Calculated properties

Within DFT-r2SCAN, oxygen at the coincidence-lattice interface between the (111) face of Ir and the (0001) face of Ti (most stable site, 1 solute atom per 1.02 nm² of interface area, commensurate at 16:13 surface cells, rotation 13.9°, ε(Ti) = 2.7% and 2.7%) (remark: an idealized interface, with no sites tried inside the Ti; the interface's composition is only metastable; a lower structure may exist; a lower, rearranged form isn't counted) is found to have a d_min(O-Ti) at the O solute of 1.89 angstrom and a Voronoi cell volume of the O solute of 11.0 Å3.